Calculations on an In atom (bonded to 6 O; 3.76 Å from the defect) at interstitial H (charge +1; as a hydroxyl; nearest metals Ga at 2.4 Å, Zn at 2.4 Å, Zn at 2.5 Å, Zn at 2.8 Å and Ga at 2.9 Å) in amorphous form of InGaZnO4 with r²SCAN (remark: not checked against measurements; a learned potential made the glass; without the cell's charged background, about 0.2 eV higher per unit of positive charge; with the core hole its sign may differ) yield an In 1s binding energy shift in the initial-state approximation, relative to the In mean in the pristine film of -0.65 eV and an In 1s binding energy shift without final-state effects, relative to the same atom in the absence of the defect of 0.00 eV.